DFT results

DD-PBE0 on HSE06 geometries gives the O vacancy in cubic yttrium sesquioxide (charge +1, spin 1/2, about C1 symmetry, nucleus: Y with 5 O at 2.17 to 2.27 Å, 4.23 Å from the atom with the most spin) (remark: hardly checked against measurements for such a metal; the orbital term is left out, and may be large; the isotropic part lacks core polarization) an isotropic ⁸⁹Y hyperfine coupling a of -42.5 MHz and an axial ⁸⁹Y hyperfine coupling b (A∥ = a + 2b) of -5.36 MHz.